Relaxed structures from a DFT study of these cases, among others:
- the reaction Hf(acac)* + F* + Hacac(g) → Hf(acac)2* + HF(g) at a top Hf atom (originally bonded to 6 F) on HfF4(-111)
- the reaction Hf(acac)2* + 2 F* → Hf vacancy + HfF2(acac)2(g) at a top Hf atom (originally bonded to 6 F) on HfF4(-111)
- the reaction Hf* + 4 F* → Hf vacancy + HfF4(g) at a top Hf atom (originally bonded to 6 F) on HfF4(-111)
- the reaction Hf* + 4 F* + 2 Hacac(g) → Hf vacancy + HfF2(acac)2(g) + 2 HF(g) at a top Hf atom (originally bonded to 6 F) on HfF4(-111)
- the etch reaction HfF4(s) + 2 Hacac(g) → HfF2(acac)2(g) + 2 HF(g) of bulk HfF4 (C2/c)
- the reaction Hf(acac)* + F* + Sn(acac)2(g) → Hf(acac)2* + SnF(acac)(g) at a top Hf atom (originally bonded to 6 F) on HfF4(-111)
- the reaction Hf* + 4 F* + 2 Sn(acac)2(g) → Hf vacancy + HfF2(acac)2(g) + 2 SnF(acac)(g) at a top Hf atom (originally bonded to 6 F) on HfF4(-111)
- a top Hf atom (originally bonded to 6 F) carrying 1 acac (the surface has 1 F fewer) on HfF4(-111)

They can include metastable forms and reference structures, such as a clean host or a free molecule. Learned potentials proposed many of the starting structures, and made any amorphous part.

A slab (C10F154H14Hf39O4), relaxed in r2SCAN+rVV10 with the first 69 atoms held:
221
Lattice="12.5099 0 0 -5.5877 14.193 0 0 0 35" pbc="T T F"
F 2.806 2.562 6
F 9.289 7.303 6.003
F 3.25 12.025 6.001
F 7.399 2.317 6.46
F 1.357 7.042 6.458
F 7.832 11.774 6.458
F 9.179 4.508 6.99
F 3.135 9.234 7.002
F -2.896 13.965 7
Hf 2.873 1.562 7.592
Hf 9.352 6.297 7.591
Hf 3.318 11.026 7.593
F 4.962 1.694 7.654
F -1.068 6.424 7.657
F 5.406 11.157 7.656
F 10.967 2.08 7.878
F 4.935 6.812 7.878
F -1.099 11.543 7.879
F 0.926 1.595 8.066
F 7.404 6.326 8.066
F 1.37 11.058 8.068
Hf 6.797 2.468 8.224
Hf 0.766 7.2 8.225
Hf 7.242 11.93 8.226
F 5.95 4.295 8.403
F -0.084 9.026 8.404
F 6.392 13.757 8.407
F 2.838 3.26 8.813
F 9.318 7.992 8.816
F 3.283 12.723 8.813
F 7.476 0.687 8.967
F 1.449 5.42 8.967
F 7.925 10.15 8.967
F 8.323 3.148 9.326
F 2.291 7.88 9.329
F -3.742 12.61 9.329
F 3.163 0.768 9.55
Hf 11.789 1.54 9.489
F 9.638 5.498 9.549
Hf 5.758 6.271 9.489
Hf -0.275 11.001 9.49
F 3.607 10.232 9.551
F 9.937 0.584 9.859
F 3.909 5.311 9.859
F -2.126 10.045 9.86
F 5.786 2.323 10.029
F 0.604 3.093 10.028
F -0.245 7.053 10.029
F 7.082 7.824 10.027
F 6.231 11.78 10.029
F 1.05 12.554 10.03
F 10.603 3.17 10.136
F 4.571 7.9 10.135
F -1.461 12.632 10.136
F 0.861 0.434 10.394
F 7.336 5.162 10.395
F 1.303 9.893 10.395
Hf 2.266 4.192 10.596
Hf 8.743 8.924 10.597
Hf 2.71 13.655 10.597
F 3.833 2.986 11.087
Hf 9.09 4.203 11.057
F -2.197 7.72 11.088
Hf 3.058 8.934 11.057
F 4.281 12.452 11.087
Hf -2.975 13.665 11.057
F 6.87 0.623 11.476
F 0.838 5.354 11.476
F 7.316 10.086 11.477
F 11.551 1.494 11.615
F 5.513 6.219 11.617
F -0.531 10.943 11.62
F 4.4 0.502 11.702
F -1.631 5.232 11.696
F 4.841 9.962 11.702
F 7.499 3.022 11.786
F 1.459 7.758 11.785
F -4.566 12.49 11.782
Hf 5.533 2.192 12.038
Hf -0.5 6.923 12.041
Hf 5.981 11.649 12.048
F 9.23 0.406 12.235
F 3.199 5.128 12.238
F -2.843 9.864 12.246
F 1.702 3.049 12.299
F 8.18 7.785 12.304
F 2.154 12.507 12.297
F 9.874 3.016 12.582
F 8.554 5.349 12.644
F 3.829 7.733 12.572
F -2.198 12.472 12.59
F 2.082 0.619 12.652
F 2.522 10.074 12.654
F 5.909 13.55 12.847
F 5.467 4.083 12.855
F -0.574 8.814 12.86
Hf 10.638 1.266 13.44
F 3.925 2.249 13.427
F -2.105 6.967 13.421
F 4.371 11.706 13.434
Hf 4.604 5.995 13.451
Hf -1.441 10.72 13.464
F 0.122 1.55 13.845
F 6.297 1.575 13.816
F 0.274 6.327 13.828
F 6.596 6.281 13.841
F 0.555 11.019 13.842
F 6.766 11.024 13.8
Hf 2.057 2.116 14.173
Hf 8.535 6.845 14.172
Hf 2.498 11.564 14.178
F 8.717 1.542 14.305
F 2.689 6.256 14.315
F -3.341 10.991 14.355
F 1.417 4.046 14.525
F 1.848 13.499 14.514
F 7.903 8.767 14.551
F 10.751 2.778 14.929
F 4.701 7.521 14.907
F -1.321 12.25 14.944
F 2.688 0.24 15.001
F 9.191 4.967 14.978
F 3.091 9.699 15.011
F 10.749 0.127 15.151
F 4.731 4.848 15.177
F -1.313 9.572 15.18
Hf 7.225 1.136 15.63
Hf 1.191 5.885 15.645
F 3.467 2.512 15.743
F -2.577 7.258 15.724
F 5.738 9.655 15.696
Hf 7.639 10.6 15.679
F 5.337 0.173 15.79
F -0.689 4.9 15.786
F 3.904 11.962 15.751
F 1.038 2.102 16.013
F 7.51 6.799 16.005
F 1.465 11.549 16.014
F 6.513 12.246 16.008
F 6.023 2.717 16.104
F -0.048 7.435 16.136
F 8.695 0.011 16.443
F 8.625 2.572 16.534
Hf 10.111 3.955 16.503
F 2.681 4.766 16.459
F 2.543 7.343 16.523
Hf 4.09 8.694 16.516
F -3.348 9.508 16.508
Hf -1.961 13.421 16.515
F -3.437 12.052 16.587
Hf 4.39 3.827 17.111
Hf -1.665 8.54 17.135
Hf 4.855 13.293 17.08
F 12.169 0.218 17.328
F 0.075 9.649 17.348
F 11.401 2.605 17.44
F 6.123 4.905 17.362
F 8.594 4.945 17.439
F 5.288 7.256 17.372
F -0.672 12.06 17.44
F 2.118 0.252 17.481
F 2.553 9.701 17.523
F 6.898 0.888 17.642
F 7.231 10.298 17.622
F 0.859 5.605 17.655
Hf 7.26 6.532 18.047
Hf 0.791 1.807 18.055
F 2.607 2.715 18.088
F -1.659 4.905 18.145
F 9.132 7.398 18.07
F 4.88 9.631 18.072
Hf 1.222 11.256 18.057
F 2.981 12.204 18.113
F 4.384 0.177 18.154
F 5.574 11.985 18.399
F 10.003 0.234 18.558
F 5.212 2.586 18.625
F 3.952 4.936 18.593
F -2.053 9.661 18.635
F -0.823 7.309 18.664
F 6.865 8.247 19.039
F 0.411 3.57 19.236
F 0.807 13.042 19.261
Hf 5.921 0.839 19.458
Hf -0.148 5.542 19.469
Hf 6.302 10.288 19.614
H -1.873 12.103 19.582
F 0.766 0.937 19.729
F 7.292 5.634 19.703
F 1.098 10.417 19.749
O -4.421 11.315 19.781
H -2.957 13.398 20.124
F 7.463 1.425 20.372
F 1.333 6.239 20.411
C -2.48 12.462 20.418
O 4.615 9.453 20.527
C -3.519 11.434 20.681
F 4.706 0.774 20.911
F -1.371 5.337 20.895
H 2.292 8.347 20.906
O 5.718 11.812 20.893
H 4.365 14.131 21.06
O 7.139 9.379 21.293
C 3.718 9.851 21.348
H -1.834 12.632 21.274
C 4.646 12.104 21.536
C 2.733 8.823 21.78
C -3.458 10.633 21.819
C 3.656 11.166 21.816
C 8.149 9.599 22.045
C 4.521 13.527 21.96
H 3.264 8.039 22.326
H 1.948 9.241 22.405
H 2.813 11.461 22.424
H 5.457 13.863 22.408
H -2.636 10.771 22.505
H 3.69 13.686 22.643
H 8.441 7.641 22.782
C 8.319 8.65 23.184
H 7.41 8.642 23.788
H -3.335 8.9 23.806

A slab (C10F154H14Hf39O4), relaxed in r2SCAN+rVV10 with the first 69 atoms held:
221
Lattice="12.5099 0 0 -5.5877 14.193 0 0 0 35" pbc="T T F"
F 2.806 2.562 6
F 9.289 7.303 6.003
F 3.25 12.025 6.001
F 7.399 2.317 6.46
F 1.357 7.042 6.458
F 7.832 11.774 6.458
F 9.179 4.508 6.99
F 3.135 9.234 7.002
F -2.896 13.965 7
Hf 2.873 1.562 7.592
Hf 9.352 6.297 7.591
Hf 3.318 11.026 7.593
F 4.962 1.694 7.654
F -1.068 6.424 7.657
F 5.406 11.157 7.656
F 10.967 2.08 7.878
F 4.935 6.812 7.878
F -1.099 11.543 7.879
F 0.926 1.595 8.066
F 7.404 6.326 8.066
F 1.37 11.058 8.068
Hf 6.797 2.468 8.224
Hf 0.766 7.2 8.225
Hf 7.242 11.93 8.226
F 5.95 4.295 8.403
F -0.084 9.026 8.404
F 6.392 13.757 8.407
F 2.838 3.26 8.813
F 9.318 7.992 8.816
F 3.283 12.723 8.813
F 7.476 0.687 8.967
F 1.449 5.42 8.967
F 7.925 10.15 8.967
F 8.323 3.148 9.326
F 2.291 7.88 9.329
F -3.742 12.61 9.329
F 3.163 0.768 9.55
Hf 11.789 1.54 9.489
F 9.638 5.498 9.549
Hf 5.758 6.271 9.489
Hf -0.275 11.001 9.49
F 3.607 10.232 9.551
F 9.937 0.584 9.859
F 3.909 5.311 9.859
F -2.126 10.045 9.86
F 5.786 2.323 10.029
F 0.604 3.093 10.028
F -0.245 7.053 10.029
F 7.082 7.824 10.027
F 6.231 11.78 10.029
F 1.05 12.554 10.03
F 10.603 3.17 10.136
F 4.571 7.9 10.135
F -1.461 12.632 10.136
F 0.861 0.434 10.394
F 7.336 5.162 10.395
F 1.303 9.893 10.395
Hf 2.266 4.192 10.596
Hf 8.743 8.924 10.597
Hf 2.71 13.655 10.597
F 3.833 2.986 11.087
Hf 9.09 4.203 11.057
F -2.197 7.72 11.088
Hf 3.058 8.934 11.057
F 4.281 12.452 11.087
Hf -2.975 13.665 11.057
F 6.87 0.623 11.476
F 0.838 5.354 11.476
F 7.316 10.086 11.477
F 11.548 1.486 11.616
F 5.51 6.217 11.616
F -0.533 10.935 11.625
F 4.4 0.501 11.703
F -1.628 5.227 11.688
F 4.841 9.961 11.701
F 7.496 3.022 11.785
F 1.454 7.763 11.788
F -4.567 12.491 11.782
Hf 5.532 2.191 12.039
Hf -0.5 6.922 12.04
Hf 5.98 11.65 12.048
F 9.229 0.399 12.238
F 3.197 5.128 12.238
F 1.701 3.048 12.298
F 8.177 7.769 12.28
F -2.846 9.86 12.255
F 2.151 12.5 12.291
F 9.872 3.01 12.579
F 3.83 7.732 12.577
F -2.199 12.467 12.588
F 2.08 0.618 12.653
F 8.552 5.338 12.65
F 2.522 10.074 12.654
F 5.465 4.084 12.857
F -0.586 8.808 12.889
F 5.909 13.547 12.858
Hf 10.635 1.26 13.446
F 3.922 2.251 13.426
F -2.107 6.945 13.401
F 4.367 11.706 13.429
Hf 4.603 5.99 13.451
Hf -1.444 10.722 13.471
F 0.119 1.551 13.847
F 6.292 1.585 13.821
F 0.273 6.327 13.827
F 6.593 6.284 13.839
F 6.76 11.027 13.803
F 0.555 10.999 13.852
Hf 2.055 2.116 14.173
Hf 8.534 6.856 14.155
Hf 2.497 11.571 14.177
F 8.709 1.541 14.302
F 2.686 6.255 14.316
F -3.342 11.003 14.364
F 1.412 4.046 14.521
F 7.926 8.777 14.505
F 1.821 13.495 14.493
F 10.747 2.789 14.923
F 4.701 7.507 14.922
F -1.308 12.263 14.937
F 2.692 0.241 14.998
F 9.179 4.978 15.001
F 3.114 9.695 15.001
F 10.732 0.144 15.167
F 4.726 4.846 15.181
F -1.346 9.601 15.223
Hf 7.224 1.136 15.632
Hf 1.185 5.886 15.645
F 3.472 2.511 15.744
F -2.567 7.279 15.681
F 5.794 9.604 15.707
Hf 7.635 10.616 15.684
F 3.91 11.957 15.746
F 5.34 0.184 15.796
F -0.693 4.904 15.784
F 1.042 2.101 16.013
F 7.52 6.813 15.992
F 1.474 11.536 16.017
F 6.491 12.261 16.001
F 6.028 2.732 16.12
F -0.044 7.447 16.134
F 3.064 14.156 16.424
F 8.638 2.551 16.533
Hf 10.108 3.949 16.501
F 2.67 4.757 16.457
F 2.556 7.329 16.528
Hf 4.084 8.692 16.507
F -3.438 9.44 16.539
Hf -1.954 13.427 16.514
F -3.407 12.041 16.589
Hf 4.38 3.827 17.115
Hf -1.685 8.532 17.138
Hf 4.838 13.286 17.116
F 12.162 0.222 17.349
F 11.409 2.62 17.434
F 6.097 4.941 17.378
F 5.318 7.324 17.42
F 0.053 9.655 17.4
F -0.66 12.071 17.446
F 2.115 0.25 17.474
F 8.558 4.895 17.47
F 2.529 9.668 17.513
F 7.239 10.5 17.646
F 6.901 0.913 17.653
F 0.857 5.614 17.659
Hf 7.296 6.532 18.025
F 9.245 7.281 18.041
F 4.85 9.797 17.977
Hf 0.787 1.806 18.056
F 2.605 2.719 18.088
F -1.669 4.928 18.126
Hf 1.23 11.248 18.064
F 3 12.19 18.104
F 4.38 0.186 18.153
F 9.95 0.33 18.488
F 5.585 12.098 18.525
F 5.195 2.598 18.639
F 3.925 4.95 18.591
F -2.116 9.669 18.617
F -0.783 7.343 18.672
F 7.136 8.383 18.794
F 0.397 3.582 19.236
F 0.83 13.053 19.256
Hf 5.917 0.843 19.461
Hf -0.163 5.555 19.464
H -2.074 12.19 19.531
Hf 6.231 10.197 19.565
F 0.799 0.957 19.739
F 7.228 5.779 19.755
F 1.194 10.449 19.778
O 7.818 11.457 19.983
O 4.96 8.563 20.131
H -3.127 13.427 20.244
F 7.415 1.495 20.399
C -2.625 12.479 20.433
F 1.299 6.231 20.451
H 3.785 6.369 20.645
C -3.62 11.406 20.685
O 4.924 11.122 20.817
F 4.695 0.705 20.904
F -1.43 5.389 20.859
C 4.295 8.36 21.195
H -1.911 12.582 21.245
O 7.103 9.298 21.251
C 4.035 6.936 21.541
C -3.362 10.395 21.608
C 4.097 10.739 21.736
C 8.238 9.371 21.841
H 2.91 12.481 21.752
H 4.976 6.526 21.924
C 3.832 9.409 22.01
H -2.423 10.402 22.14
H 8.614 7.332 22.233
H 3.258 6.819 22.292
C 3.432 11.848 22.475
C 8.534 8.265 22.798
H 3.166 9.171 22.826
H 4.187 12.477 22.95
H 2.728 11.485 23.219
H -3.054 8.429 23.35
H 7.697 8.148 23.489

A slab (C10F154H14Hf39O4), relaxed in r2SCAN+rVV10 with the first 69 atoms held:
221
Lattice="12.5099 0 0 -5.5877 14.193 0 0 0 35" pbc="T T F"
F 2.806 2.562 6
F 9.289 7.303 6.003
F 3.25 12.025 6.001
F 7.399 2.317 6.46
F 1.357 7.042 6.458
F 7.832 11.774 6.458
F 9.179 4.508 6.99
F 3.135 9.234 7.002
F -2.896 13.965 7
Hf 2.873 1.562 7.592
Hf 9.352 6.297 7.591
Hf 3.318 11.026 7.593
F 4.962 1.694 7.654
F -1.068 6.424 7.657
F 5.406 11.157 7.656
F 10.967 2.08 7.878
F 4.935 6.812 7.878
F -1.099 11.543 7.879
F 0.926 1.595 8.066
F 7.404 6.326 8.066
F 1.37 11.058 8.068
Hf 6.797 2.468 8.224
Hf 0.766 7.2 8.225
Hf 7.242 11.93 8.226
F 5.95 4.295 8.403
F -0.084 9.026 8.404
F 6.392 13.757 8.407
F 2.838 3.26 8.813
F 9.318 7.992 8.816
F 3.283 12.723 8.813
F 7.476 0.687 8.967
F 1.449 5.42 8.967
F 7.925 10.15 8.967
F 8.323 3.148 9.326
F 2.291 7.88 9.329
F -3.742 12.61 9.329
F 3.163 0.768 9.55
Hf 11.789 1.54 9.489
F 9.638 5.498 9.549
Hf 5.758 6.271 9.489
Hf -0.275 11.001 9.49
F 3.607 10.232 9.551
F 9.937 0.584 9.859
F 3.909 5.311 9.859
F -2.126 10.045 9.86
F 5.786 2.323 10.029
F 0.604 3.093 10.028
F -0.245 7.053 10.029
F 7.082 7.824 10.027
F 6.231 11.78 10.029
F 1.05 12.554 10.03
F 10.603 3.17 10.136
F 4.571 7.9 10.135
F -1.461 12.632 10.136
F 0.861 0.434 10.394
F 7.336 5.162 10.395
F 1.303 9.893 10.395
Hf 2.266 4.192 10.596
Hf 8.743 8.924 10.597
Hf 2.71 13.655 10.597
F 3.833 2.986 11.087
Hf 9.09 4.203 11.057
F -2.197 7.72 11.088
Hf 3.058 8.934 11.057
F 4.281 12.452 11.087
Hf -2.975 13.665 11.057
F 6.87 0.623 11.476
F 0.838 5.354 11.476
F 7.316 10.086 11.477
F 11.549 1.49 11.614
F 5.512 6.217 11.617
F -0.534 10.939 11.618
F 4.4 0.5 11.702
F -1.63 5.23 11.692
F 4.839 9.963 11.701
F 7.499 3.022 11.785
F 1.456 7.761 11.786
F -4.567 12.487 11.787
Hf 5.534 2.193 12.039
Hf -0.5 6.922 12.04
Hf 5.982 11.647 12.053
F 9.23 0.404 12.234
F 3.2 5.128 12.243
F -2.847 9.864 12.249
F 1.702 3.046 12.295
F 8.18 7.781 12.294
F 2.152 12.505 12.301
F 2.08 0.619 12.648
F 9.875 3.016 12.583
F 8.552 5.347 12.646
F 3.83 7.733 12.571
F -2.202 12.468 12.586
F 2.522 10.064 12.664
F 5.466 4.083 12.858
F -0.58 8.812 12.873
F 5.912 13.547 12.851
Hf 10.636 1.265 13.441
F 3.926 2.247 13.425
F -2.106 6.959 13.411
F 4.369 11.709 13.429
Hf 4.607 6 13.455
Hf -1.444 10.723 13.458
F 0.121 1.559 13.84
F 6.297 1.58 13.819
F 0.279 6.315 13.818
F 6.596 6.282 13.84
F 0.551 11.004 13.838
F 6.738 10.997 13.82
Hf 2.059 2.116 14.169
Hf 8.532 6.852 14.166
Hf 2.501 11.558 14.18
F 8.712 1.538 14.303
F 2.696 6.272 14.32
F -3.356 10.995 14.359
F 1.442 4.054 14.511
F 7.882 8.766 14.534
F 1.835 13.492 14.527
F 10.746 2.775 14.931
F 4.712 7.544 14.908
F -1.321 12.254 14.924
F 2.681 0.238 14.989
F 9.196 4.969 14.983
F 3.151 9.707 15.027
F 10.76 0.138 15.153
F 4.739 4.858 15.184
F -1.359 9.58 15.19
Hf 7.218 1.138 15.636
Hf 1.196 5.879 15.637
F 3.467 2.514 15.742
F -2.576 7.257 15.702
Hf 7.646 10.613 15.7
F 3.904 11.989 15.741
F 5.318 0.189 15.782
F -0.667 4.876 15.776
F 5.782 9.649 15.838
F 1.03 2.123 16.007
F 7.521 6.785 16.004
F 1.467 11.517 15.995
F 6.523 12.265 16.002
F 6.018 2.714 16.118
F -0.058 7.421 16.103
F 8.702 0.041 16.433
F 8.616 2.58 16.533
Hf 10.116 3.956 16.501
F 2.687 4.769 16.462
F 2.54 7.351 16.527
F -3.428 9.437 16.523
Hf -1.961 13.42 16.502
Hf 4.098 8.669 16.553
F -3.414 12.032 16.59
Hf 4.395 3.825 17.122
Hf -1.656 8.539 17.104
Hf 4.843 13.313 17.084
F 12.167 0.226 17.345
F 0.126 9.615 17.276
F 2.106 0.261 17.447
F 11.395 2.611 17.449
F 6.138 4.879 17.389
F 5.286 7.201 17.358
F -0.654 12.058 17.403
F 8.606 4.929 17.461
F 2.595 9.725 17.525
F 6.869 0.845 17.65
F 0.872 5.637 17.65
F 7.298 10.483 17.716
Hf 0.793 1.822 18.045
Hf 7.288 6.525 18.048
Hf 1.211 11.24 18.039
F 2.609 2.722 18.083
F -1.632 4.943 18.114
F 9.186 7.375 18.071
F 2.927 12.251 18.07
F 4.348 0.134 18.163
F 4.865 9.494 18.217
F 5.524 11.981 18.384
F -1.993 9.789 18.499
F 9.991 0.26 18.552
F 5.179 2.548 18.635
F 3.954 4.938 18.599
F -0.796 7.361 18.664
F 6.905 8.268 18.941
F 0.415 3.596 19.224
F 0.784 13.001 19.278
Hf 5.877 0.789 19.47
Hf -0.131 5.577 19.459
Hf 6.293 10.313 19.612
F 0.796 0.958 19.723
F 7.285 5.662 19.724
F 1.026 10.359 19.711
O 8.297 10.072 20.178
F 7.371 1.414 20.436
F 1.346 6.254 20.416
O 4.374 10.825 20.375
H -1.381 10.21 20.746
O 6.653 12.006 20.743
F 4.634 0.586 20.888
F -1.38 5.393 20.867
H -2.306 8.767 21.132
C -3.453 10.556 21.079
O 6.098 9.081 21.267
H 3.032 12.796 21.255
C -2.186 9.822 21.374
H 1.926 11.444 21.485
C 3.977 10.928 21.58
C 7.555 12.411 21.569
H 12.249 0.136 21.706
C -3.768 11.725 21.783
C 2.861 11.887 21.835
C -5.298 13.639 22.341
C 5.471 9.184 22.385
H -1.897 9.949 22.416
H -3.064 12.109 22.506
C 4.508 10.156 22.623
H -4.413 14.125 22.747
H 2.765 12.124 22.893
H 5.594 7.173 23.008
H 6.557 13.35 23.169
C 5.832 8.161 23.409
H 6.91 8.178 23.579
H 4.062 10.226 23.605
H 5.301 8.309 24.346

A slab (C10F154H14Hf39O4), relaxed in r2SCAN+rVV10 with the first 69 atoms held:
221
Lattice="12.5099 0 0 -5.5877 14.193 0 0 0 35" pbc="T T F"
F 2.806 2.562 6
F 9.289 7.303 6.003
F 3.25 12.025 6.001
F 7.399 2.317 6.46
F 1.357 7.042 6.458
F 7.832 11.774 6.458
F 9.179 4.508 6.99
F 3.135 9.234 7.002
F -2.896 13.965 7
Hf 2.873 1.562 7.592
Hf 9.352 6.297 7.591
Hf 3.318 11.026 7.593
F 4.962 1.694 7.654
F -1.068 6.424 7.657
F 5.406 11.157 7.656
F 10.967 2.08 7.878
F 4.935 6.812 7.878
F -1.099 11.543 7.879
F 0.926 1.595 8.066
F 7.404 6.326 8.066
F 1.37 11.058 8.068
Hf 6.797 2.468 8.224
Hf 0.766 7.2 8.225
Hf 7.242 11.93 8.226
F 5.95 4.295 8.403
F -0.084 9.026 8.404
F 6.392 13.757 8.407
F 2.838 3.26 8.813
F 9.318 7.992 8.816
F 3.283 12.723 8.813
F 7.476 0.687 8.967
F 1.449 5.42 8.967
F 7.925 10.15 8.967
F 8.323 3.148 9.326
F 2.291 7.88 9.329
F -3.742 12.61 9.329
F 3.163 0.768 9.55
Hf 11.789 1.54 9.489
F 9.638 5.498 9.549
Hf 5.758 6.271 9.489
Hf -0.275 11.001 9.49
F 3.607 10.232 9.551
F 9.937 0.584 9.859
F 3.909 5.311 9.859
F -2.126 10.045 9.86
F 5.786 2.323 10.029
F 0.604 3.093 10.028
F -0.245 7.053 10.029
F 7.082 7.824 10.027
F 6.231 11.78 10.029
F 1.05 12.554 10.03
F 10.603 3.17 10.136
F 4.571 7.9 10.135
F -1.461 12.632 10.136
F 0.861 0.434 10.394
F 7.336 5.162 10.395
F 1.303 9.893 10.395
Hf 2.266 4.192 10.596
Hf 8.743 8.924 10.597
Hf 2.71 13.655 10.597
F 3.833 2.986 11.087
Hf 9.09 4.203 11.057
F -2.197 7.72 11.088
Hf 3.058 8.934 11.057
F 4.281 12.452 11.087
Hf -2.975 13.665 11.057
F 6.87 0.623 11.476
F 0.838 5.354 11.476
F 7.316 10.086 11.477
F 11.55 1.484 11.61
F 5.525 6.223 11.621
F -0.527 10.94 11.616
F 4.407 0.5 11.704
F -1.628 5.224 11.685
F 4.847 9.953 11.71
F 7.492 3.026 11.786
F 1.432 7.776 11.785
F -4.565 12.482 11.787
Hf 5.538 2.191 12.044
Hf -0.508 6.92 12.037
Hf 5.979 11.642 12.05
F 9.232 0.399 12.236
F 3.212 5.122 12.234
F -2.835 9.878 12.218
F 1.699 3.057 12.302
F 2.141 12.532 12.306
F 8.194 7.819 12.353
F 3.793 7.703 12.533
F 2.088 0.626 12.643
F 9.875 3.007 12.579
F 2.526 10.11 12.615
F -2.206 12.465 12.586
F 8.547 5.343 12.655
F 5.926 13.54 12.839
F 5.462 4.087 12.878
F -0.6 8.809 12.879
Hf 10.645 1.243 13.444
F 3.932 2.245 13.423
F -2.105 6.926 13.418
F 4.368 11.724 13.436
Hf 4.62 6.006 13.451
Hf -1.436 10.715 13.452
F 0.136 1.553 13.827
F 6.311 1.615 13.842
F 6.6 6.3 13.847
F 0.306 6.35 13.818
F 0.557 11.01 13.824
F 6.734 10.98 13.824
Hf 2.063 2.133 14.163
Hf 8.527 6.832 14.206
Hf 2.488 11.581 14.173
F 8.726 1.55 14.304
F 2.742 6.225 14.32
F -3.358 10.917 14.323
F 1.458 4.06 14.535
F 1.871 13.531 14.543
F 7.793 8.723 14.675
F 4.728 7.659 14.783
F 10.779 2.749 14.927
F 3.055 9.724 14.948
F -1.311 12.268 14.903
F 2.733 0.295 14.98
F 9.288 4.976 14.987
F 10.756 0.105 15.138
F 4.85 4.923 15.245
F -1.303 9.607 15.203
Hf 1.19 5.895 15.626
Hf 7.257 1.157 15.656
F 3.491 2.602 15.732
F -2.632 7.37 15.671
Hf 7.654 10.614 15.686
F 5.353 0.205 15.786
F -0.63 4.835 15.766
F 3.862 11.963 15.759
F 1.037 2.09 15.998
F 5.731 9.74 15.955
F 1.411 11.585 15.995
F 6.47 12.244 15.999
F 7.543 6.587 16.07
F -0.183 7.351 16.139
F 6.07 2.766 16.17
F 2.304 7.517 16.339
F -3.438 12.119 16.425
F 8.755 0.058 16.478
F 8.657 2.553 16.53
Hf 10.168 3.92 16.497
F 2.751 4.879 16.451
Hf 4.021 8.655 16.47
Hf -1.939 13.443 16.474
F -3.345 9.56 16.564
Hf 4.409 3.893 17.121
Hf -1.641 8.551 17.13
Hf 4.84 13.213 17.136
F 4.74 7.013 17.196
F 0.125 9.618 17.32
F 2.106 0.228 17.449
F 12.157 0.162 17.374
F -0.722 12.044 17.425
F 11.399 2.56 17.462
F 8.635 4.822 17.456
F 2.587 9.81 17.463
F 0.911 5.619 17.64
F 6.893 0.856 17.67
F 6.153 4.941 17.694
F 7.486 10.788 17.74
F 7.088 8.434 17.81
Hf 0.797 1.779 18.04
F 2.592 2.701 18.039
Hf 1.184 11.269 18.035
F 4.355 0.175 18.133
F -1.586 4.94 18.098
F 9.377 7.325 18.055
F 2.884 12.292 18.088
Hf 7.478 6.457 18.183
F 4.735 9.275 18.269
F 5.351 11.71 18.389
F 5.171 2.571 18.628
F -1.98 9.689 18.645
F 10.05 0.106 18.657
F 3.844 4.845 18.671
F -0.683 7.363 18.713
F 0.428 3.568 19.203
Hf 6.444 9.877 19.28
F 0.74 13.023 19.283
Hf 5.857 0.815 19.464
Hf -0.082 5.554 19.454
O 6.044 7.301 19.644
F 0.817 0.954 19.738
F 1.162 10.398 19.724
F 8.175 5.73 19.798
H 5.838 4.735 20.078
O 8.039 8.973 20.182
O 7.203 11.47 20.347
F 7.286 1.557 20.449
F 1.417 6.163 20.441
C 5.337 6.771 20.58
H -1.793 8.327 20.698
O 5.17 9.704 20.837
F 4.572 0.637 20.851
C 5.512 5.331 20.922
F -1.309 5.359 20.882
C -3.595 9.305 21.072
C -4.404 11.609 21.25
H -3.678 13.588 21.158
H 4.59 4.92 21.325
H 9.469 7.264 21.339
C 4.426 7.52 21.34
C -2.605 8.258 21.428
C 4.33 8.901 21.403
H 2.589 10.075 21.487
C -3.562 10.568 21.647
H 6.292 5.271 21.688
C -4.263 12.965 21.841
H -5.239 13.441 21.928
H 3.745 6.955 21.96
C 3.252 9.56 22.188
H -2.186 8.417 22.42
H -2.818 10.769 22.403
H 2.667 8.846 22.762
H 3.682 10.319 22.844
H -3.751 12.936 22.8
